Computed values

| crystal | functional | remark | computed insulator band gap [eV] |
|---|---|---|---|
| ML WS₂ covered by a-Si₀.₈Al₀.₂O₁.₉ | dielectric-dependent PBE0 | a learned potential made the glass; this method failed its lab check | 8.977 |
| ML MoTe₂ covered by a-AlGaO₃ | dielectric-dependent PBE0 | a learned potential made the glass; this method failed its lab check | 5.827 |
| ML WS₂ covered by a-Lu₀.₈Hf₀.₂O₁.₆ | dielectric-dependent PBE0 | a learned potential made the glass; this method failed its lab check | 5.814 |
| 4H-SiC covered by a-Ca₀.₇Si₀.₃O₁.₃ | dielectric-dependent PBE0 | a learned potential made the glass | 6.336 |
| GaN covered by a-Er₀.₉Si₀.₁O₁.₁₃N₀.₂₈ | dielectric-dependent PBE0 | a learned potential made the glass; 4f levels left out | 4.185 |
| 4H-SiC covered by a-AlLaO₃ | dielectric-dependent PBE0 | a learned potential made the glass | 6.146 |
| 4H-SiC covered by a-Ti₀.₇Si₀.₃O₁.₂₂N₀.₅₂ | dielectric-dependent PBE0 | a learned potential made the glass | 3.911 |
| 4H-SiC covered by a-CaGeO₃ | dielectric-dependent PBE0 | a learned potential made the glass | 6.059 |
| amorphous Si0.7Ge0.3O2 on 4H-SiC | dielectric-dependent PBE0 | a learned potential made the glass | 8.155 |
| GaSb covered by a-Ti₀.₉Zr₀.₁O₂ | dielectric-dependent PBE0 | a learned potential made the glass; this method failed its lab check | 4.836 |
| InGaAs₂ covered by a-AlSmO₃ | dielectric-dependent PBE0 | a learned potential made the glass; this method failed its lab check; 4f levels left out | 6.228 |
| amorphous Zn0.7Zr0.3O0.79N0.34 on GaN | dielectric-dependent PBE0 | a learned potential made the glass | 3.132 |
| amorphous Si0.8P0.2O2.1 on GaAs | dielectric-dependent PBE0 | a learned potential made the glass; this method failed its lab check | 9.227 |
| SiGe₃ covered by a-Ti₀.₈Nb₀.₂O₂.₁ | dielectric-dependent PBE0 | a learned potential made the glass; this method failed its lab check | 4.671 |
| 4H-SiC covered by a-Sc₀.₆Mg₀.₄O₁.₁₁N₀.₁₂ | dielectric-dependent PBE0 | a learned potential made the glass | 4.980 |
| ML MoS₂ covered by a-Si₀.₇In₀.₃O₁.₈₅ | dielectric-dependent PBE0 | a learned potential made the glass; this method failed its lab check | 6.377 |